Computed values

Within DFT (LDA), Zr2V3N5 in R-3m, No. 166 is found to have a D(E) averaged from about 0.2 eV below to about 0.2 eV above EF of 0.713 states/eV per atom.